Computed values

[r2SCAN+D4] C6Cl2N2S4 in P21/c, pressurized to 4 GPa (remark: doubtful): mh* (harmonic average over directions) = 1.529 m0